Computed values

compound & symmetry & system & method & remark & result \\
\hline
the reaction Co(iPr-amd)* + O* → Co* + CH3CH(CH3)NC(CH3)(O)NCH(CH3)CH3* on Co(0001) & - & iPr-amd: N,N'-diisopropylacetamidinate & harmonic transition-state theory on optB88-vdW//rev-vdW-DF2 & the same calculation in rev-vdW-DF2 missed its lab check on barriers; the path's real top is probably higher; only an estimate, as no saddle converged & log10(k$_{f}$/s⁻¹) at 200 °C, per site at unit coverages -9.7; log10(k$_{f}$/s⁻¹) at 300 °C, per site at unit coverages -6.0; log10(k$_{f}$/s⁻¹) at 400 °C, per site at unit coverages -3.4; log10 k$_{b}$ (s⁻¹ per site, unit coverages) at 300 °C 9.0 \\
the reaction CF3C(O)O* → CF2C(O)O* + F* on Ir(111) precovered with 5.8 O per nm² & - & 1.03 nm² cell & rev-vdW-DF2 & not checked against measurements & reaction energy at infinite separation of the adsorbed species 0.65 eV \\
interstitial H near the HfO$_{2}$/GaN(0001) interface & - & 1.0 Å into the amorphous HfO2 from interface 1, the Ga face, (0001), of GaN against HfO2, bonded to 1 O at charge +1, bonded to 2 Hf at charge -1 & TASK & one site in one model; shallow levels aren't counted & thermodynamically stable charge state for E$_{F}$ at the GaN valence band maximum 1 e; stable charge q at the GaN conduction-band edge Fermi level position -1 e \\
reactant complex of the gas-phase protolysis Co(Me-amd)2 + HCOOH → Co(Me-amd)(HCOO) + HMe-amd & - & quartet; HMe-amd: N,N'-dimethylacetamidine, Me-amd: N,N'-dimethylacetamidinate & PBE0-D3(BJ)//ωB97X-D3(BJ) & not checked against measurements & ΔH(298 K) relative to separated reactants -47.2 kJ mol⁻¹ \\
oxidation of the Si–H bond in the silicon cluster model Si(SiH$_{3}$)$_{2}$(OH)–H by aqueous H$_{2}$O$_{2}$ & - & 3 further explicit waters, etchant at 1 mol/L, multistep oxidation & ωB97M-V/SMD//B3LYP-D4 & this method missed its lab check; the change with temperature is unreliable & log10(k$_{Eyring}$/s⁻¹) per bond at 80 °C with 1 mol/L etchant -7.6 \\
rock-salt MgO & - & Li substitutional on Mg neighboring a N substitutional on O, charge 0, spin 1, about C2v symmetry, nucleus: O with 6 Mg at 2.09 to 2.14 Å, 2.92 Å from the atom with the most spin, mean of 2 alike & r2SCAN on HSE06 geometries & in a test radical the isotropic part was over 25% off the all-electron value & ¹⁷O Fermi contact term -5.38 MHz; ¹⁷O dipolar hyperfine coupling T (A∥ = a$_{iso}$ + 2T) -5.13 MHz \\
diamond cubic Si & Fd-3m & Ge on Si's site next to interstitial Fe, net spin 3 μB at charge +1 and 2 μB at charge 0 & HISS & the pair isn't bound at some charges; such barriers missed their lab check, and real ones can be far lower & ΔE$_{b}$ for electron capture, q = +1 (classical, from potential energy curves along the configuration coordinate) 0.03 eV; Marcus barrier for electron capture in charge state +1 0.03 eV; E$_{b}$ (Marcus), hole capture, q = 0 2.36 eV \\
reaction Ni(tmeda)Cl2* → Ni(CH3N(CH2)CH2CH2N(CH3)CH3)Cl2* + H* on Al/Ni-terminated NiAl(110) precovered with 5.5 C2H5 per nm² & - & 1.64 nm² cell, tmeda: tetramethylethylenediamine & r2SCAN+rVV10//rev-vdW-DF2 & the same calculation in rev-vdW-DF2 missed its lab check on clean surfaces' barriers; the layer has a lower arrangement that the search missed; the search may have missed a lower arrangement of the layer; the barrier may be too low, as DFT didn't follow the whole path; may be bound too weakly, as this method favours another spin & reaction barrier measured from the adsorbed reactant 1.83 eV; E$_{TS}$ − E(gas-phase reactant) 1.09 eV; ΔE$_{TS}$ relative to the clean surface (gas-phase reference for both) 1.23 eV \\